Computed values

## yttrium interstitial in amorphous hydrogenated silicon, 10 at.% hydrogen, for q = 0, averaged over cells with only the lowest-energy site of each counted
r2SCAN+rVV10 on r2SCAN geometries results
remark: not checked against measurements; a learned potential made the glass; charge or spin leaves the guest in some cells; the glass settled further in some cells
dissolution energy relative to bulk Y: -1.31 eV
solution energy relative to a free Y atom: -5.65 eV

## Si_2Ge≡Ge• dangling bond with added H, near the SiO2/relaxed Si0.5Ge0.5(001) interface, at a depth of 0.6 Å in the Si0.5Ge0.5 from interface 2
HISS results
remark: one site in one model; a lower structure may be missing; the same calculation in HSE06 missed its lab check
final-minus-initial energy of the passivation reaction, exchanging atoms with molecular H2, at E_F = E_v + E_g/2 of Si0.5Ge0.5: -0.98 eV

## rutile germanium dioxide in P42/mnm, Al dopant on a Ge site, μ_tot(q = 0) = 1 μB, μ_tot(q = -1) = 0 μB
HISS results
remark: this method missed its lab check
ε(0/−) − E_v: 0.86 eV
E_c − ε(0/−): 4.18 eV

## a-InGaO (In:Ga = 1:5), O atom (bonded to 1 In and 2 Ga; 3.23 Å from the defect) at an O vacancy holding two H (charge 0; as two H on metals; the missing O was bonded to 3 Ga; nearest metals Ga at 1.9 Å, Ga at 1.9 Å, Ga at 2.1 Å, Ga at 3.1 Å and Ga at 3.6 Å)
DFT-r2SCAN results
remark: such values missed their lab check; a learned potential made the glass
¹⁷O C_Q: 4.99 MHz
electric-field-gradient (EFG) asymmetry η: 0.60